{"compound": "amorphous InGaZnO4", "system": "O atom (bonded to 2 In, 1 Ga and 1 Zn; 3.43 Å from the defect) at an O vacancy holding one H (charge +1; as H on metal; the missing O was bonded to 1 In, 1 Ga and 1 Zn; nearest metals Zn at 2.0 Å, Ga at 2.0 Å, In at 2.5 Å, Ga at 2.7 Å and Ga at 3.1 Å)", "method": "LAK on r2SCAN geometries", "remark": "such values missed their lab check; a learned potential made the glass; the sign means little, as η is near 1", "oxygen-17 quadrupolar coupling C_Q [MHz]": 0.47}
{"compound": "amorphous SiO2 with 4.1 OH/nm²", "system": "reaction O-H* + Ru(EtCp)2 → O-Ru(EtCp)* + EtCpH (Ru(EtCp)2 = bis(ethylcyclopentadienyl)ruthenium) at a full inhibitor layer of dichlorodimethylsilane (bound by SiMe2Cl2 + H* → SiC2H6Cl* + HCl; 2.8 per nm²), less one molecule per cell,, surface cell area 1.45 nm², p = 10 Pa", "method": "transition-state theory on r2SCAN+rVV10", "remark": "not checked against measurements; one patch of a glass that a learned potential made; the slab has a lower form; with estimated vibrations", "log10 of net reaction events per site per second at 150 °C, disregarding competing reactions": -24.2, "log10 of net reaction events per site per second at 250 °C, disregarding competing reactions": -20.2, "log10 of net reaction events per site per second at 350 °C, disregarding competing reactions": -17.5}